First-principles data

Within anisotropic Eliashberg theory in r2SCAN, AgErMg in P6̄2m, no. 189 is found to have a r2SCAN superconducting critical temperature from the anisotropic Eliashberg equations with any spin–orbit coupling (SOC) correction applied of 0.3 K.
AlGe₃Y₂ in Pnma, no. 62 was studied in anisotropic Eliashberg theory in r2SCAN, where its r2SCAN superconducting critical temperature from the anisotropic Eliashberg equations with any spin–orbit coupling (SOC) correction applied equals 4.3 K.
Within anisotropic Eliashberg theory in r2SCAN, Mg₄PdY in Pmma, no. 51 is found to have a r2SCAN superconducting critical temperature from the anisotropic Eliashberg equations with any spin–orbit coupling (SOC) correction applied of 0.0 K.
Within anisotropic Eliashberg theory in r2SCAN, BeSc₂Si₃ in P6/mmm, no. 191 (spin-orbit: if heavy) is found to have a r2SCAN superconducting critical temperature from the anisotropic Eliashberg equations with any spin–orbit coupling (SOC) correction applied of 0.0 K.
Within anisotropic Eliashberg theory in r2SCAN, P₃SSc₄ in I4/mmm, no. 139 is found to have a r2SCAN superconducting critical temperature from the anisotropic Eliashberg equations with any spin–orbit coupling (SOC) correction applied of 0.0 K.
Within anisotropic Eliashberg theory in r2SCAN, Cr3Si-type Nb₃Si is found to have a r2SCAN superconducting critical temperature from the anisotropic Eliashberg equations with any spin–orbit coupling (SOC) correction applied of 25.7 K.
Within anisotropic Eliashberg theory in r2SCAN, Mg₆NiRh₅ in Immm, no. 71 is found to have a r2SCAN superconducting critical temperature from the anisotropic Eliashberg equations with any spin–orbit coupling (SOC) correction applied of 0.0 K.
SV₃ in I4̄2m, no. 121 was studied in anisotropic Eliashberg theory in r2SCAN, where its r2SCAN superconducting critical temperature from the anisotropic Eliashberg equations with any spin–orbit coupling (SOC) correction applied equals 4.8 K.
Ba₂Nb₅O₉ in P4/mmm, no. 123 was studied in anisotropic Eliashberg theory in r2SCAN, where its r2SCAN superconducting critical temperature from the anisotropic Eliashberg equations with any spin–orbit coupling (SOC) correction applied equals 1.7 K.